Calculated properties

When orthorhombic BaCu2Ge3O9·H2O (space group Cmcm) is calculated with r2SCAN+U, the theoretical minimum direct energy gap is 2.71 eV.
When Ba2AlSn2 (space group Ibam) is calculated with r²SCAN, the size of the Al NMR quadrupolar coupling C_Q is 4.17 MHz, the highest Al NQR frequency is 1.24 MHz, the tin electric field gradient (V_zz) is 5.21 ×10²¹ V/m² and the EFG asymmetry (Sn) is 0.51.